Computed values

With GGA-PBEsol, we obtain for ZnCu6Ni (P4/mmm, tetragonal) (+1.5% biaxial strain in the (001) plane) a D(E) averaged from about 0.2 eV below to about 0.2 eV above E_F of 0.348 states/eV per atom, an E_strain of 1.514 meV per atom and a mean in-plane stress σ_∥ (positive = tensile) of 1.754 GPa. With DFT-LDA, we obtain for RuFeCoGa (F-43m) a D(E) averaged from about 0.2 eV below to about 0.2 eV above E_F of 0.747 states/eV per atom, an average electron speed at the Fermi level of 2.044 10⁵ m/s, a spin polarisation near the Fermi level of 47.59 % and a largest atomic spin magnetic moment of 2.686 μB. With DFT-LDA, we obtain for TiPt2SSe5 (P3m1) (+2% biaxial strain in the (0001) plane) a D(E) averaged from about 0.2 eV below to about 0.2 eV above E_F of 0.263 states/eV per atom. Calculations on BAl3AsSb3 (P3m1, trigonal) with GGA-PBEsol yield a D(E) averaged from about 0.2 eV below to about 0.2 eV above E_F of 0.093 states/eV per atom. Calculations on MoNi7 (P-6m2) with WC yield a D(E) averaged from about 0.2 eV below to about 0.2 eV above E_F of 1.185 states/eV per atom. Calculations on PtCoGeSi (Pmc2_1, orthorhombic) (+3.6% shear strain between [001] and [100]) with GGA-PBEsol yield a D(E) averaged from about 0.2 eV below to about 0.2 eV above E_F of 0.246 states/eV per atom, an E_strain of 6.294 meV per atom and a shear stress of 4.082 GPa. Calculations on TaNb3As2P2 (C2) with WC yield a D(E) averaged from about 0.2 eV below to about 0.2 eV above E_F of 0.150 states/eV per atom. Calculations on L12 Ni3Pt (+1.5% uniaxial strain along [110]) with GGA-PBEsol yield a D(E) averaged from about 0.2 eV below to about 0.2 eV above E_F of 1.583 states/eV per atom, an average electron speed at the Fermi level of 2.610 10⁵ m/s, a spin polarisation near the Fermi level of -66.01 %, a largest atomic spin magnetic moment of 0.759 μB, an E_strain of 2.084 meV per atom and a uniaxial stress σ (positive in tension) of 4.004 GPa. With optB86b-vdW, we obtain for NbTiMoS6 (P3m1) (-2% biaxial strain in the (0001) plane) (remark: doubtful: the average over energy may be far from the value at the Fermi level itself, and can even change the other way) a D(E) averaged from about 0.2 eV below to about 0.2 eV above E_F of 0.415 states/eV per atom. Calculations on ScBN2 (C2/m) (+2% uniaxial strain along [100], other dimensions held) with GGA-PBEsol yield a D(E) averaged from about 0.2 eV below to about 0.2 eV above E_F of 0.148 states/eV per atom, an E_strain of 4.679 meV per atom and a uniaxial stress σ (positive in tension) of 8.283 GPa. Calculations on Fe7InN2 (Fm-3m) with DFT-LDA yield a D(E) averaged from about 0.2 eV below to about 0.2 eV above E_F of 1.110 states/eV per atom, a spin polarisation near the Fermi level of -17.04 % and a largest atomic spin magnetic moment of 2.930 μB. With vdW-DF2, we obtain for CuPdSb4 (P4/mmm, tetragonal) a D(E) averaged from about 0.2 eV below to about 0.2 eV above E_F of 0.420 states/eV per atom. Calculations on CoNi3Mn2 (P3m1) with N12 yield a D(E) averaged from about 0.2 eV below to about 0.2 eV above E_F of 1.327 states/eV per atom, a spin polarisation near the Fermi level of -36.08 % and a largest atomic spin magnetic moment of 1.569 μB. Calculations on InZn2Sb2 (I4/mmm, tetragonal) with HSE yield a D(E) averaged from about 0.2 eV below to about 0.2 eV above E_F of 0.270 states/eV per atom. Calculations on MnAgCuAl (F-43m) (-2% biaxial strain in the (001) plane) with PBEsol+SOC yield a D(E) averaged from about 0.2 eV below to about 0.2 eV above E_F of 0.343 states/eV per atom, a largest atomic spin magnetic moment of 3.521 μB and a maximum absolute local orbital moment of 0.005 μB. With SG4, we obtain for CaZnSn (P63/mmc) a D(E) averaged from about 0.2 eV below to about 0.2 eV above E_F of 0.232 states/eV per atom.